Simulation summary

crystal  case  theory  remark  C–O distance in the transition state, breaking bond [Å]  magnitude of the TS imaginary frequency with the slab atoms held fixed [cm⁻¹]  q_Bader(ads) at the TS [e]  zero-point energy correction to the forward activation energy [eV]
splitting of surface-bound HCHO into surface-bound CH₂ and one oxygen adatom on the molybdenum/silicon-terminated (110) face of tetragonal MoSi₂  -  rev-vdW-DF2  -  1.95  419  -1.48  -0.06
CH₃C(CH₃)O(ads) → CH₃CCH₃(ads) + O(ads) on the W(110) surface  -  rev-vdW-DF2  -  1.98  207  -1.08  -0.06
the reaction CH3O* → CH3* + O* on Cu(111)  -  rev-vdW-DF2  -  2.04  460  -0.73  -0.10
CH₂OH* → CH₂* + OH* on N/Ti-terminated TiN(100)  -  rev-vdW-DF2  -  2.24  295  -0.88  -0.12
CHCHO(ads) → C₂H₂(ads) + O(ads) on the Mo(321) surface  -  rev-vdW-DF2  -  1.70  428  -1.69  -0.07
CH₃O(ads) → CH₃(ads) + O(ads) on the Ru(101̄1) surface  -  rev-vdW-DF2  -  1.88  603  -0.59  -0.12
dissociation of adsorbed CO₂ into adsorbed CO and O on O-precovered Rh(211) (15.0 O atoms per nm²)  1.07 nm² cell  rev-vdW-DF2  the barrier may be too high, as the path starts above the reactants' lowest state; the layer rearranges into a higher form than its reference, and a lower one may exist; the search may have missed a lower arrangement of the layer  1.55  282  -0.68  -0.06
the reaction CH2OH* → CH2* + OH* on Si-terminated CoSi2(111)  -  rev-vdW-DF2  -  1.82  304  -0.66  -0.05
loss of one O atom from adsorbed CH₃C(O)CHCCH to the Al/Ir-terminated IrAl(110) surface, leaving CH₃CCHCCH* and O*  -  rev-vdW-DF2  -  1.89  397  -2.16  -0.08
CH₃CCHC(CH₃)O* → CH₃CCHCCH₃* + O* on the Al-terminated RuAl(100) surface  -  rev-vdW-DF2  -  2.10  213  -2.57  -0.06
elementary step CH₂OH* + * → CH₂* + OH* on Ir(111)  -  rev-vdW-DF2  further bonds break past the saddle  2.77  110  -0.39  -0.15
elementary step CH₂OH* → CH₂* + OH* over the Si termination of C49-TiSi₂(021) indexed with a < c < b  -  rev-vdW-DF2  the surface itself rearranges  2.06  358  -1.11  -0.11
loss of one O atom from adsorbed HCO to the Al/Sc-terminated Al₃Sc(111) surface, leaving CH* and O*  -  rev-vdW-DF2  -  1.72  244  -2.47  -0.06
cleavage of CHOH* into CH* and OH* on IrSi(011) terminated by Si (axis convention b < a < c)  -  rev-vdW-DF2  -  1.79  273  -0.64  -0.05
COOH* → CO* + OH* on Ru/Si-terminated RuSi(110) with the CsCl structure  -  rev-vdW-DF2  -  1.78  260  -0.51  -0.09
the reaction CH2CO* → CH2C* + O* on Ni(111)  -  rev-vdW-DF2  -  1.80  511  -0.94  -0.03